Simulation summary

formula  theory  remark  work of separation (W_sep) [J/m^2]
[010](305) symmetric tilt grain boundary in C11b-type WSi2  DFT-PBEsol  not checked against measurements; a lower structure may exist  3.88